Calculated properties

Formula; Symmetry; Case; Theory; r2SCAN superconducting critical temperature from the anisotropic Eliashberg equations with any spin–orbit coupling (SOC) correction applied [K]
MgZr4N5; I4/m; -; anisotropic Eliashberg theory in r2SCAN; 2.9
ZrMoN; P-62m; -; anisotropic Eliashberg theory in r2SCAN; 6.9
Y₂Rh₉B₆; #191; -; anisotropic Eliashberg theory in r2SCAN; 0.0
Ga3Se4; Fd-3m; -; anisotropic Eliashberg theory in r2SCAN; 1.6
KSrNb₂O₆; #123; spin-orbit: if heavy; anisotropic Eliashberg theory in r2SCAN; 0.0
Sr₂Ni₃; #64; -; anisotropic Eliashberg theory in r2SCAN; 0.0
Sc₅As₄S; #71; -; anisotropic Eliashberg theory in r2SCAN; 0.0
Zr₅C₄O; #166; -; anisotropic Eliashberg theory in r2SCAN; 21.1
Nd₅AsSe₄; #71; spin-orbit: if heavy; anisotropic Eliashberg theory in r2SCAN; 1.7
Y2Sc2O; P4/mmm; -; anisotropic Eliashberg theory in r2SCAN; 2.0
YSc4O; Cmcm; -; anisotropic Eliashberg theory in r2SCAN; 0.9
Sc₂RuCd; #123; -; anisotropic Eliashberg theory in r2SCAN; 0.0
Y₃InN₂; #194; -; anisotropic Eliashberg theory in r2SCAN; 3.9
rock-salt thulium monosulphide; -; -; anisotropic Eliashberg theory in r2SCAN; 4.3
Mg₂Rh₅SiB₂; #127; -; anisotropic Eliashberg theory in r2SCAN; 0.0
Sc5SeS4; R-3m; -; anisotropic Eliashberg theory in r2SCAN; 8.3
Ca₃RhGa₃; #12; -; anisotropic Eliashberg theory in r2SCAN; 0.6
Sc₂RhAl; #225; spin-orbit: if heavy; anisotropic Eliashberg theory in r2SCAN; 0.1
Ti3ZnC2; P63/mmc; -; anisotropic Eliashberg theory in r2SCAN; 0.3
BaPdCd₂; #63; -; anisotropic Eliashberg theory in r2SCAN; 0.2
Sr₃Nb₄O₁₂; #204; -; anisotropic Eliashberg theory in r2SCAN; 0.0
Ca₂Al₃; #43; -; anisotropic Eliashberg theory in r2SCAN; 0.4
BaSrZn; #129; -; anisotropic Eliashberg theory in r2SCAN; 0.2
Ni₃RuSi₂; #11; spin-orbit: if heavy; anisotropic Eliashberg theory in r2SCAN; 0.0
Ti₃C₂N; #71; -; anisotropic Eliashberg theory in r2SCAN; 0.6
Y₂CuAl₃; #166; spin-orbit: if heavy; anisotropic Eliashberg theory in r2SCAN; 0.2
Ni₇InAs₂; #139; -; anisotropic Eliashberg theory in r2SCAN; 0.0
YCBr; #12; -; anisotropic Eliashberg theory in r2SCAN; 6.4
NaScRh₂; #225; spin-orbit: if heavy; anisotropic Eliashberg theory in r2SCAN; 0.0
NdZnGa₃; #107; -; anisotropic Eliashberg theory in r2SCAN; 0.0
Nb₄N₅; #87; -; anisotropic Eliashberg theory in r2SCAN; 16.7
LaNiSi₂; #63; -; anisotropic Eliashberg theory in r2SCAN; 0.5